HfTi2C3 (space group I4/mmm), (100) surface, 9.4-Å-thick slab by PBEsol -> workfunction 3.76 eV
Sc2Se, slab cut parallel to the (100) plane, ca. 7 Å thick, outermost scandium exchanged for silver by HSEsol (remark: doubtful: this k-mesh is coarse for a metal) -> workfunction 4.02 eV
TiPt (space group P4/mmm), (110) surface, 5.9 Å film by r2SCAN -> workfunction 4.36 eV
Ta2MoSi2 (space group P4/mbm), (100) surface, 13.1-Å-thick slab by PBEsol -> workfunction 4.56 eV
Pt4CuGa (space group C2/m), (100) surface, 11.0 Å film by optPBE-vdW -> workfunction 5.76 eV
NbAlC (space group P4/nmm), (110) surface, 4.4-Å-thick slab by r2SCAN+rVV10 -> workfunction 3.73 eV
AgCu3, (110) film, about 8 Å thick ({100} on the underlying cubic axes) by rev-vdW-DF2 (remark: doubtful) -> workfunction 4.73 eV
CaYPt2 (space group Fm-3m), (110) surface, 12.1-Å-thick slab by r2SCAN+SOC -> workfunction 3.08 eV
Pt5Pd3 (space group P4/mmm), (110) surface, 5.9 Å film by HSE06 -> workfunction 5.51 eV
NiAuIn2, (11-20) film, about 8 Å thick, with Al for the outermost In by HSE06 -> workfunction 4.41 eV
V4W3Cr (space group P4/mmm), (110) surface, 10.7 Å film by HISS -> workfunction 4.99 eV
CaNiSi2, (11-20) film, about 8 Å thick (on the ordered crystal's own axes), with La for the outermost Ca by PBEsol -> workfunction 3.64 eV
Nb4Sn3 (space group I4/mmm), (101) surface, 10.6-Å-thick slab by r2SCAN -> workfunction 3.67 eV
CaAg2Sn (space group Pmmn), (100) surface, 12.2-Å-thick slab by r2SCAN -> workfunction 3.96 eV
Te2Se (space group R3m), 2D sheet, 4-layer by vdW-DF-C09 (remark: doubtful) -> workfunction 5.85 eV
PtFeO2 (space group R-3m), (11-20) surface, 6.9-Å-thick slab by WC (remark: doubtful) -> workfunction 4.36 eV
Pt4Pd3 (space group Immm), (100) surface, 4.1-Å-thick slab by r2SCAN -> workfunction 4.99 eV
antimony sulfide, neutral S_Sb (site 2 of 2) in a sheet, calculated in a cell of 30 atoms by PBEsol (remark: doubtful) -> workfunction 4.47 eV
YScZnIn (space group F-43m), (110) surface, 7.5-Å-thick slab by r2SCAN+rVV10 -> workfunction 3.91 eV
AuCu2 (space group I4/mmm), (110) surface, 6.5-Å-thick slab by r2SCAN+SOC -> workfunction 4.92 eV
Pt2Ni5Ga2 (space group C2/m), (110) surface, 10.1-Å-thick slab by r2SCAN -> workfunction 4.93 eV
PtTe (space group P4_2/mmc), (101) surface, 6.8-Å-thick slab by HSE06 -> workfunction 5.23 eV
PdAu2 (space group R-3m), (11-20) surface, 8.5-Å-thick slab by HSE06 -> workfunction 4.93 eV
La3Pt4Ge2 (space group C2/m), (001) surface, 16.5-Å-thick slab by r2SCAN -> workfunction 3.57 eV